Computed values

At the HSE06 ΔSCF on r²SCAN+rVV10 geometries level, a surface Al atom (bonded to F and 4 O, and to F of the adsorbate; 3.4 Å below the adsorbate-free surface's top heavy atom) beside reacted SiF4 (split into F3Si (on Al, F and O) and F (on Al)) on a-Al2O3 (7.2 F/nm²) (0.90 nm⁻² coverage) (remark: its lab check passed, but had no case like this; one small patch, and a learned potential made the glass; the surface is metastable, as it has a lower form; other products may be lower) shows an Al 2p3/2 relative binding energy (substrate line set to zero) of 0.45 eV.